Task: estimate the GGA-PBEsol result for PtNi intermetallic (R-3m).
Answer: mass density 16.18 g/cm³, nearest-neighbor distance averaged over all atoms 2.606 Å, unit-cell edge length a 2.678 Å, unit-cell parameter c 12.58 Å and ⟨d⟩ from the Ni site to its 12 NNs 2.642 Å